Computed values

Compound & Symmetry & Functional & Remark & Formation energy from the elements [eV per atom] \\
\hline
HfSc2N2 & No. 166 & HSE06 & doubtful: it includes the strain energy of another functional's geometry & -1.59 \\
Ta2TiSb & No. 40 & r²SCAN & - & -0.24 \\
SnBi2CaO6 & No. 146 & HSE06 & - & -1.66 \\
ZrBaTe3 & No. 65 & HSE06 & - & -1.31 \\
TaYN2O & No. 42 & r²SCAN & - & -2.14 \\
Ga2ScLa & No. 123 & HSE06 & - & -0.64 \\
FeNb5 & No. 65 & RPA@r2SCAN & - & -0.01 \\
Mg2Cd2STe2Se & No. 38 & vdW-DF-cx & - & -0.78 \\